DFT results

With LC-ωPBE-D3(BJ)/SMD//B3LYP-D4, we obtain for the oxidation by aqueous H2O2 of the Si–Si bond in silicon modeled as a Si(OH)3–SiH3 cluster (4 further explicit waters, etchant at 1 mol/L, an alternative to the lowest path found, multistep oxidation) (remark: this method missed its lab check) an effective activation Gibbs energy at 25 °C (maximum rise above the lowest preceding minimum, reactants included) of 115.8 kJ/mol. With LAK on r²SCAN geometries, we obtain for an O atom (bonded to 4 In; 2.68 Å from the defect) at an O vacancy holding one H (charge +1; as H on metal; the missing O was bonded to 3 In; nearest metals In at 2.0 Å, In at 2.1 Å, In at 2.8 Å, In at 3.3 Å and In at 3.7 Å) in amorphous In-Zn-O with In:Zn = 2:1 (remark: such values missed their lab check; a learned potential made the glass) a ¹⁷O quadrupole coupling C_Q (eQV_zz/h) of 1.66 MHz. Calculations on a lone molybdenum adatom at a close-packed step on Mo(110) whose edge has titanium in every second site with transition-state theory on RPBE with PBEsol's prefactor (remark: the same calculation in r2SCAN+rVV10 missed its lab check on barriers; the adatom is metastable, as it's lower once it enters or rearranges the surface; the added element's arrangement is assumed) yield a per-path rate constant for adatom hopping on the terrace at 25 °C of 9.1 s⁻¹, a per-path rate constant for adatom hopping on the terrace at 100 °C of 1700 s⁻¹, a per-path rate constant for adatom hopping on the terrace at 250 °C of 690000 s⁻¹ and a per-path rate constant for adatom hopping on the terrace at 400 °C of 1.9e+07 s⁻¹. With LAK on r²SCAN geometries, we obtain for an O atom (bonded to 2 In and 2 Zn; 3.92 Å from the defect) at interstitial H (charge +1; as a hydroxyl; nearest metals In at 2.4 Å, In at 2.6 Å, Ga at 2.9 Å, Ga at 3.0 Å and Zn at 3.2 Å) in amorphous InGaZnO4 of low density (5.24 g/cm³) (remark: such values missed their lab check; a learned potential made the glass) a ¹⁷O quadrupole coupling C_Q (eQV_zz/h) of 1.40 MHz. Calculations on wurtzite Al0.75Sc0.25N with B on 8.33% of the cation sites ((0001) film at 0% biaxial strain, one quasi-random Al32Sc12B4N48 cell) with DFT-PBEsol (remark: not checked against measurements) yield a c-axis longitudinal acoustic velocity with piezoelectric stiffening of 9.01 km s⁻¹. Calculations on a free pair of neutral neon and iodine atoms (lowest electronic state found, relative to the separate atoms) with scalar-relativistic Hartree-Fock (remark: not checked against measurements) yield a pair interaction energy at an interatomic distance of 1.1 Å of 58.94 eV, a pair interaction energy at an interatomic distance of 1.2 Å of 38.39 eV, a pair interaction energy at an interatomic distance of 1.3 Å of 25.77 eV, a pair interaction energy at an interatomic distance of 1.4 Å of 17.83 eV, a pair interaction energy at an interatomic distance of 1.5 Å of 12.65 eV and a pair interaction energy at an interatomic distance of 1.6 Å of 9.126 eV. Calculations on the etch step (*O)SiF3 + SF4(g) → *OSF3 + SiF4(g) (SF4 breaking the last Si-O back bond; once the site has reacted with 2 HF) on amorphous SiO2 slab terminated with OH at an areal density of 4.1 nm⁻² (at the Si that starts bonded to F at 1.56, F at 1.57, F at 1.57 and O at 1.60 Å, whose 1.60 Å bond breaks, 1.45 nm² cell) with RPBE//r²SCAN+rVV10 (remark: not checked against measurements; a better way to the gas may need less; one patch of a glass that a learned potential made; one site of one small amorphous model; the surface is metastable, as it has a lower form) yield a desorption energy of the gas-phase product of -0.20 eV. Calculations on a Hf atom (bonded to 4 N) of gaseous tetrakis(diethylamido)hafnium (Hf(NEt2)4) (isolated molecule) with RPBE ΔSCF on r²SCAN+rVV10 geometries (remark: its lab check passed, but lacked some of these elements; its calibration, in a metal, may not carry over; less sure for a transition metal in a compound) yield a Hf 4f7/2 binding energy (referenced to the vacuum level, calibrated to one measured line) of 19.84 eV. Calculations on the reaction Al(C2H5)2(acac)* → Al(C2H5)(acac)* + C2H5* on Al-terminated RuAl(100) (acac: acetylacetonate) with harmonic transition-state theory on optB88-vdW//rev-vdW-DF2 (remark: the same calculation in rev-vdW-DF2 missed its lab check on barriers) yield a log10(k1/s⁻¹), forward step, T = 200 °C of 6.0, a log10(k1/s⁻¹), forward step, T = 300 °C of 7.0, a log10(k1/s⁻¹), forward step, T = 400 °C of 7.8, a log10 of the reverse reaction rate per site in s⁻¹ at unit coverages and 300 °C of 5.6 and a log10 of the reactive sticking probability at 300 °C of 0.0. With HSE06 (relaxed in HSE06), we obtain for a single H trapped at an O vacancy in amorphous In–Zn–O with an In:Zn cation ratio of 1:3 (19 sampled sites that can trap electrons, Fermi level at the conduction band minimum) (remark: a learned potential made the glass; not checked against measurements) a fraction of sites with stable charge state +1 of 100 %. With optB88-vdW//rev-vdW-DF2, we obtain for AlH2F adsorbed on Al-terminated Al3Ta(110) (remark: the same calculation in rev-vdW-DF2 missed its lab check on binding energies) a harmonic ΔG_ads at 200 °C, 10 Pa of -0.70 eV, a harmonic ΔG_ads at 300 °C, 10 Pa of -0.44 eV and a harmonic ΔG_ads at 400 °C, 10 Pa of -0.18 eV. With DD-PBE0 on HSE06 geometries, we obtain for a vacancy of Al in α-Al2O3 (R-3c) (charge -1, spin 1, about C1 symmetry, nucleus: O with 3 Al at 1.77 to 1.84 Å, 3.12 Å from the atom with the most spin) (remark: the sign means little, as η is near 1) a ¹⁷O nuclear quadrupole coupling e²Qq/h of -2.03 MHz. Calculations on the reaction RuO4 → RuO4 (which only trades O with the surface, and is left with no bond to it) on amorphous WO3 with 4.1 OH per nm² (a model of tungsten's native oxide) (1.46 nm² cell, gas at 10 Pa) with transition-state theory on rev-vdW-DF2//r²SCAN+rVV10 (remark: this method missed its lab check on sticking probabilities; one patch of a glass that a learned potential made; the saddle covers only part of the step; the saddle may be that of another motion) yield an Arrhenius activation energy for reaction from the adsorbed state (250 °C) of 1.09 eV, a log10 of the surface reaction rate constant relative to the adsorbed state, k in s⁻¹, T = 250 °C of 1.1 and a log10(r_fwd / s⁻¹) per site at 250 °C, reverse reaction neglected of -6.7. With transition-state theory on optB88-vdW//r²SCAN+rVV10, we obtain for the reaction WCl5 → WCl4* + Cl* at a full inhibitor layer of acetylacetone (enol) (bound by Hacac → C5H7O2* + ½ H2; 3.4 per nm²), less one molecule per cell, on TiN (100), bare (1.78 nm² cell, gas at 10 Pa) (remark: not checked against measurements; from a constrained structure, not a true saddle; with estimated vibrations) an Arrhenius activation energy for reaction from the adsorbed state (400 °C) of 0.07 eV, a log10 of the surface reaction rate constant relative to the adsorbed state, k in s⁻¹, T = 400 °C of 12.7 and a log10 of the reaction probability per surface collision at 400 °C of 0.0. Calculations on the reaction HCN* → CH* + N* on Al-terminated θ-CuAl2(001) with r²SCAN+rVV10//rev-vdW-DF2 (remark: the same calculation in rev-vdW-DF2 missed its lab check) yield a saddle-point energy with respect to the gaseous reactant of -0.76 eV. With ωB97M-V/SMD//B3LYP-D4 with 12 explicit outer waters, we obtain for [Si(H3SiO4)(OH)3] = [Si(H2SiO4)(OH)3]⁻ + H⁺ in aqueous solution (ligand, in any protonation state: silicate) (remark: this method missed its lab check; the method's mean absolute error on like measurements is 1.6 log units; a structure keeps a stray imaginary mode) an acid dissociation constant (pKa) at 25 °C of 7.5 and a standard Gibbs energy of reaction (ΔrG°) at 25 °C of 43.0 kJ/mol.